Gd6As2PSb3 in No. 12
functional: MACE-MPA-0 (machine-learned potential)
min. optical phonon freq. at Γ (imag. as negative): 71.65 cm^-1

palladium nickel oxide PdNiO2 in No. 166, +1% (0001) biaxial strain
functional: DFT (PBEsol)
min. optical phonon freq. at Γ (imag. as negative): 148.4 cm^-1